Calculated properties

When a Ni_Rh center in B2 RhAl (1/16 substitution) is calculated with GGA-PBE, the unit cell dimension a is 2.996 Å, the mean dopant–neighbour distance over the 8 closest atoms is 2.569 Å and the ΔV/V (per-atom volumes) is -0.470 %.

We ran GGA-PBEsol on Ag substituting for Zn in MgZnO2 [Pmn21] (under +1% of biaxial strain in the (001) plane ({100} on the underlying tetragonal axes), 1 in 8) and found that its unit cell dimension a is 3.301 Å, its b is 5.527 Å, its c lattice constant is 5.540 Å, its mean dopant–neighbour distance over the 4 closest atoms is 2.202 Å and its ΔV/V (per-atom volumes) is 1.628 %.

When a N_O center (next to 1 Sc and 3 Zn) in ScZnInO4 [R3m] (1/16 substitution) is calculated with GGA-PBEsol, the unit cell dimension a is 3.405 Å, the c lattice constant is 26.40 Å, the mean dopant–neighbour distance over the 4 closest atoms is 2.056 Å and the ΔV/V (per-atom volumes) is 0.187 %.

We ran GGA-PBE on a Bi_Si center in β-Si3N4 [P63/m] (1/12 substitution) and found that its unit cell dimension a is 7.811 Å, its c lattice constant is 2.993 Å, its mean dopant–neighbour distance over the 4 closest atoms is 2.128 Å and its ΔV/V (per-atom volumes) is 6.190 %.